Simulation summary

According to r2SCAN with spin–orbit coupling, Ba3PbF8 (space group I4/mmm) has an electronic band gap at the r2SCAN+SOC level of 5.33 eV. According to r²SCAN, SrAl₃Ge₃ (space group R-3, rhombohedral) has a bulk modulus of 48 GPa. According to r2SCAN+rVV10, Rb₂Ag₂NpSe₄ (space group C2/m, monoclinic) has a distance to the convex hull of 0.0 meV per atom, a cohesive energy of 3.81 eV atom⁻¹, a crystallographic density Dx of 6.25 g/cm³ and a ΔHf (incl. SOC) of -1.172 eV atom⁻¹. According to r²SCAN, HfZr₂Ir₂CuAl₃ (space group Amm2, orthorhombic) has an occupation n_5d per Hf atom of 3.0, an EF-referenced center of mass of the occupied Hf 5d partial DOS of -3.03 eV, an occupation n_4d per Zr atom of 3.0, an EF-referenced center of mass of the occupied Zr 4d partial DOS of -2.83 eV, an occupation n_5d per Ir atom of 8.0 and an EF-referenced center of mass of the occupied Ir 5d partial DOS of -3.31 eV. According to r²SCAN, YNi₂GeP (space group I4mm, tetragonal) has a real part of the dielectric function at 633 nm of 2.3 and an optical dielectric constant (imaginary part, 633 nm) of 14. According to r2SCAN+U, Ba₄Bi₃NiO₁₂ (space group Im-3m, cubic) has a d ln μ/d ln V of the magnetic moment μ of 0.11 and a modulus of hydrostatic compression of 122 GPa. According to r²SCAN, Pd₂AuSe₃ (space group P-3m1, trigonal) has a main component Vzz of the EFG tensor at Se of 12.5 ×10²¹ V/m² and a Se quadrupolar asymmetry parameter ηQ of 0.60. According to r²SCAN, Ta2Fe7 (space group Fmmm) has an abs(m_spin) on Ta (SOC) of 0.52 Bohr magnetons and a total spin mag. moment incl. SO coupling of 15.13 μB per formula unit. According to r2SCAN+rVV10, Rb₂LiPbBr₅ (space group Cmc2₁, orthorhombic) has a ΔEf of -1.6 eV atom⁻¹. At the r2SCAN+rVV10 level, HgInSeI (space group P3m1) shows a distance to the convex hull of 20 meV per atom, a cohesive energy of 2.36 eV atom⁻¹, a crystallographic density Dx of 6.64 g/cm³ and a ΔHf (incl. SOC) of -0.473 eV atom⁻¹. At the r²SCAN level, SrCa3Mg4 (space group P4/mmm) shows a bulk modulus of 25 GPa. According to r²SCAN, Cs₃ZnH₅ (space group I4/mcm, tetragonal) has a me* (DOS) of 1.6 m_e, a NC (300 K) of 4.9e+19 cm^-3, a gap to the next-higher conduction band of 0.00 eV, a mh* of 0.84 m_e, a m*_DOS,h of 0.81 m_e and an effective density of states in the valence band at 300 K of 1.8e+19 cm^-3. At the r²SCAN level, YAgO (space group Cmce, orthorhombic) shows a N(EF) of 0.35 per eV per atom. At the r²SCAN level, DyZn₅ (space group P6/mmm, hexagonal) shows a N(EF) of 0.29 per eV per atom. At the r²SCAN level, Fe₇Co₄Ga (space group P-1, triclinic) (remark: metallic, and in good metals electrons carry most of the heat) shows a ratio of bulk modulus to shear modulus of 1.88, a longitudinal wave velocity of 6.15 km s⁻¹, a shear sound velocity of 3.43 km s⁻¹, an average sound velocity of 3.82 km s⁻¹, a Debye temp. of 502 K and a minimum lattice thermal conductivity κ_min of 1.4 W/m-K. According to r²SCAN, Ba4InReO8 (space group Cmmm) has a pressure derivative of the band gap of 0.6 meV/GPa, a calculated ∂Eg/∂(ln V) of -0.07 eV, a calculated logarithmic volume derivative of the minimum direct bandgap of -0.39 eV, a d ln μ/d ln V of the magnetic moment μ of 0.12 and a modulus of hydrostatic compression of 108 GPa. At the r²SCAN level, Y₄UP₅ (space group Immm, orthorhombic) shows an unscreened plasma frequency of 1.81 eV, an RMS Fermi velocity of 4.11 ×10⁵ m/s, a product of resistivity and mean free path of 67.6 ×10⁻¹⁶ Ω m², a smallest intraband plasma frequency of 1.71 eV, a largest principal plasma frequency of 1.97 eV and a ρλ along the most favorable axis of 49.9 ×10⁻¹⁶ Ω m². At the r2SCAN+U level, Tl₃VF₆ (space group R-3m, rhombohedral) shows a saturation magnetization of 0.12 T. At the HSE06 level, PbAl₂Ti₂O₈ (space group P-3, trigonal) shows a calculated direct gap Eg^dir of 5.71 eV, a calculated Eg (with SOC) of 5.17 eV and a calculated lowest direct energy gap with spin–orbit effects of 5.25 eV. At the r2SCAN+rVV10 shifted to the HSE06 gap level, Hg₂CdTe₂S (space group Cmc2₁, orthorhombic) shows a n∞ of 3.04, a high-frequency dielectric constant of 9.23, a real part of the complex refractive index at 589 nm of 3.15, a long-wavelength refractive-index anisotropy of 0.064, a Δn(589 nm) of 0.016 and a direct optical absorption onset E_onset at 1 μm⁻¹ of 0.72 eV. According to HSE06, C₁₀H₁₆Ag₂Br₄N₄ (space group P2₁/c, monoclinic) has a calculated direct gap Eg^dir of 4.16 eV and a calculated Eg (with SOC) of 4.13 eV. At the r²SCAN level, Cs₃BaMg₂F₉ (space group P-3m1, trigonal) shows a mean Bader charge on cesium atoms of 0.91 e, a mean Bader charge on barium atoms of 1.68 e, a mean Bader charge on magnesium atoms of 1.80 e and a mean Bader charge on fluorine atoms of -0.89 e. According to r2SCAN+U, Cu2Fe3Nb(PO4)6 (space group P1) has an elastic stiffness C24 of -5.5 GPa, an elastic stiffness C25 of 3.4 GPa, an elastic stiffness C26 of 30.0 GPa, an elastic stiffness C34 of -11.7 GPa, an elastic stiffness C35 of 13.9 GPa and an elastic stiffness C36 of 12.7 GPa. At the r²SCAN level, MnPt₆Ga (space group P4/mmm, tetragonal) shows a mean Bader charge on manganese atoms of 1.13 e, a mean Bader charge on platinum atoms of -0.36 e and a mean Bader charge on gallium atoms of 1.00 e. According to r²SCAN, La₂Cu₂Si₃ (space group Cmcm, orthorhombic) has an average interband ε₂ between 800 and 2500 nm of 25. According to r²SCAN, TlOsTaO₆ (space group Cm, monoclinic) has an average volume per atom of 15 Å³/atom. According to r²SCAN, TiNi₈ (space group I4/mmm, tetragonal) has a rigidity modulus of 101 GPa, an E of 262 GPa, a ν of 0.30, a crystallographic density Dx of 8.75 g/cm³, a modulus of hydrostatic compression of 214 GPa and a Ranganathan–Ostoja-Starzewski anisotropy index of 0.85. At the r2SCAN with spin–orbit coupling level, Li₂SrPbO₄ (space group I-42m, tetragonal) shows a spin splitting of the valence band of 0.00 meV and a spin splitting of the conduction band of 0.00 meV. At the r²SCAN level, BaAuPuS₃ (space group Cmcm, orthorhombic) shows an abs(m_spin) on Pu (SOC) of 4.56 Bohr magnetons and a total spin mag. moment incl. SO coupling of 4.84 μB per formula unit. According to r²SCAN, FeAgZn₆ (space group P4/mmm, tetragonal) has a (ρλ)_max (worst transport axis) of 31.6 ×10⁻¹⁶ Ω m². According to r²SCAN, TiTa3Nb3 (space group P21/m) has a DOS at EF with SOC of 1.45 per eV per atom and a cohesive energy Ec including the spin-orbit interaction of 6.59 eV atom⁻¹. At the r2SCAN+rVV10 level, SrAl (space group R-3m, rhombohedral) shows a real part of the dielectric function at 633 nm of -3.8 and an optical dielectric constant (imaginary part, 633 nm) of 15.